First-principles data

monoclinic AlZn₆Cu₂ in C2/m, monoclinic | DFT (r2SCAN) | bandwidth of hyperbolic dispersion 0.00 eV | average interband ε₂ between 800 and 2500 nm 32